Simulation summary

Within r2SCAN, of the electrons alone, at long wavelengths, TaO2I in Imm2, no. 44 is found to have an optical birefringence of 0.282 and a refractive index n of 2.445. Rb2HfI4Br2 in I4/mmm was studied in r2SCAN, of the electrons alone, at long wavelengths, where its optical birefringence equals 0.082. Within r2SCAN, of the electrons alone, at long wavelengths, Li3TlCl6 in C2/m is found to have an optical birefringence of 0.090 and a refractive index n of 1.818. Within HSE06, of the electrons alone, at long wavelengths, bismuth gallium oxide (BiGaO3) in Cmcm, no. 63 is found to have an optical birefringence of 0.345 and a refractive index n of 2.350.